Calculated properties

With DFT-PBEsol, we obtain for a (10-10)-oriented film of Sc2Pb (roughly 9 Å in thickness, outermost Sc sites occupied by Y) a work function of 2.86 eV. With r2SCAN+rVV10, we obtain for a (111)-oriented film of Fe3Ga (roughly 8 Å in thickness, outermost Fe sites occupied by Pt) a work function of 4.89 eV. With revPBE, we obtain for a (111)-oriented film of NiAs2 (roughly 10 Å in thickness, outermost As sites occupied by Bi) a work function of 3.94 eV. With DFT-PBEsol, we obtain for the (110) surface of CoNiSi2 [Pmm2] (8.6 Å film) a work function of 4.98 eV. Calculations on a TiMoN2(11-20) slab [P-6m2] (5.7 Å slab) with DFT-PBEsol yield a work function of 4.06 eV. With DFT-PBEsol, we obtain for a TiNbO4(100) slab [Cmmm] (6.6 Å slab) a work function of 4.69 eV. With DFT-r2SCAN, we obtain for an Ag(0001) slab [R-3m] (4.9 Å slab) (remark: doubtful: the k-mesh, or the interpolation on it, may be too coarse) a work function of 4.43 eV. When Ag (Fm-3m) is measured, the work function is 4.3 eV (approximate). Calculations on a RhCo(10-10) slab [P63/mmc] (4.5 Å slab) with vdW-DF2 yield a work function of 5.06 eV. Calculations on the (100) surface of beta-tin-type InSb [I-4m2] (17.9 Å film) with DFT-PBE yield a work function of 4.20 eV. As measured, InSb (F-43m) has a work function of 4.77 eV (300 K, photoelectric emission). Calculations on a Na2Pt(10-10) slab [P63/mmc] (12.7 Å slab) with DFT-PBE yield a work function of 2.20 eV. With DFT-r2SCAN, we obtain for a Hg-for-P substitution (Hg_P) in a sheet of MgP2SnS6 (1 in every 6 substituted) a work function of 5.51 eV. With DFT-PBEsol, we obtain for the (010) surface of PtCu3 [C2/m] (8.1 Å film) a work function of 4.71 eV.